## *Ir(CH<sub>2</sub>CHCH<sub>2</sub>) → *Ir(CH<sub>2</sub>CHCH) + *H over Ir(111)
optB88-vdW//rev-vdW-DF2 results
remark: the same calculation in rev-vdW-DF2 missed its lab check
activation barrier from the adsorbed reactant: 0.98 eV

## F + W system (two neutral atoms in free space), pair energy minus the sum of the isolated-atom energies, lowest state found
scalar-relativistic Hartree-Fock results
remark: not checked against measurements
interaction energy (0.2 Å apart): 10376.8 eV
interaction energy (0.25 Å apart): 6367.8 eV
interaction energy (0.3 Å apart): 4116.4 eV
interaction energy (0.35 Å apart): 2732.2 eV
interaction energy (0.4 Å apart): 1879.5 eV
interaction energy (0.45 Å apart): 1335.5 eV